Calculated properties

Al3PAsSb in P3m1; HISS; average electron effective mass 0.34 mₑ
InPO2S2 in P1, #1; r²SCAN; average electron effective mass 0.55 mₑ
NaICl6 in R-3, #148; PBEsol+SOC (remark: doubtful); average electron effective mass 5.64 mₑ
TiAgNaRb2S4 in C222, #21; GGA-PBEsol; average electron effective mass 1.29 mₑ
Sn4GeTe5 in I4, #79; GGA-PBEsol (remark: doubtful: the gap is so narrow that the bands may be inverted); average electron effective mass 0.12 mₑ
CdRb2Cl2Br2 in I4/mmm, #139; r²SCAN; average electron effective mass 0.46 mₑ
Cu2ZnGeTe3S in Cm; HISS; average electron effective mass 0.22 mₑ
YIn3Sb2Te6 in Cm, #8; optB88-vdW; average electron effective mass 0.18 mₑ
Zn5Mg2S7 in R3m, #160; SOGGA; average electron effective mass 0.19 mₑ
RhSrO6I in P312, #149; mTASK; average electron effective mass 1.62 mₑ
MgHgS2 in P-4m2; AK13; average electron effective mass 0.35 mₑ
Y2S2Se in Immm, #71; r²SCAN; average electron effective mass 0.47 mₑ
MgGa2SeSTe2 in P1; r2SCAN+rVV10 (remark: doubtful); average electron effective mass 0.25 mₑ
CdPb2Se2Te in P3m1, #156; BEEF-vdW; average electron effective mass 0.21 mₑ
ZnMgSi2SbP3 in P1, #1; r²SCAN; average electron effective mass 0.30 mₑ
Ga2CdSiO6 in R3, #146; GGA-PBEsol; average electron effective mass 0.25 mₑ
Ga3AlBa2Se8 in Pm, #6; GGA-PBEsol; average electron effective mass 0.39 mₑ
AlB2PAs2 in Imm2, #44; r²SCAN; average electron effective mass 0.36 mₑ
Hf2PtS4Se2 in C2/m; GGA-PBEsol (remark: doubtful); average electron effective mass 0.37 mₑ
KBaP in F-43m; r²SCAN; average electron effective mass 0.28 mₑ
AlSc2Cs3Sb3H3 in R3, #146; r2SCAN+SOC; average electron effective mass 1.19 mₑ
In2BaS2Se2 in Cccm, #66; GGA-PBEsol; average electron effective mass 0.25 mₑ
InAgMg2Te4 in I-42m, #121; r2SCAN+D4; average electron effective mass 0.16 mₑ
BiSrRb in P4/nmm, #129; WC; average electron effective mass 0.15 mₑ